First-principles data

[PBE+D3(BJ)] ordered CdTe₀.₂₅S₀.₇₅ [No. 215], under uniaxial strain of +2.4% in the [111] direction, other dimensions fixed: directionally averaged hole effective mass (harmonic mean) = 0.229 mₑ
[BLYP] Si₂GeO₆ [No. 21], (001) in-plane biaxial strain of +0.8% (remark: doubtful): directionally averaged hole effective mass (harmonic mean) = 2.774 mₑ